Calculated properties

Formula & Symmetry & Case & Functional & Result \\
\hline
tetragonal Hf$_{3}$O$_{8}$Zr & P$\bar{4}$2m, No. 111 & biaxially strained by +1% in the (001) plane & DFT (PBEsol) & strain energy 3.738 meV per atom; mean biaxial stress (tension positive) 5.831 GPa \\
SrGe2 & P-3m1 & - & TPSS & computed bandgap energy 0.00 eV \\
MoS$_{4}$Ta & - & two-dimensional structure, +4.5% in-plane biaxial strain & DFT (PBE) & work function Φ 6.08 eV \\
orthorhombic Ca$_{2}$GePd$_{2}$ & Fdd2, No. 43 & - & DFT (PBE) & electronic density of states near the Fermi level (within about 0.2 eV) 0.318 states/eV per atom \\